Calculated properties

1. BiAlO₃ (R3m, no. 160), pressurized to 2.5 GPa: RPBE (remark: doubtful: it includes the strain energy of another functional's geometry) relative enthalpy ΔH vs. the R3c polymorph 6.900 meV atom⁻¹